Calculated properties

v2-sregTM predicts that B11 TiAu has an electronic density of states near the Fermi level (within about 0.2 eV) of 0.518 states/eV per atom and an average Fermi velocity of 4.258 10⁵ m/s. TPSS predicts that ZrMoSe$_3$Te in P3m1, No. 156 has an electronic density of states near the Fermi level (within about 0.2 eV) of 0.403 states/eV per atom.